diamond cubic Si (Fd-3m), Zn on Si's site next to interstitial Li, charge 0, nearly C3v symmetry by PBEsol at r2SCAN's lattice => d(Li–Zn) at the defect (64-atom host supercell, 1 k-point) 2.372 Å